{"formula": "Pd4Y3", "sg": "R-3", "case": "gold substituting for palladium (site 2 of 3), doped with 12.5% gold", "xc": "revTPSS", "density of electronic states g(E) within roughly 0.4 eV on either side of the Fermi level [states/eV per atom]": 0.567}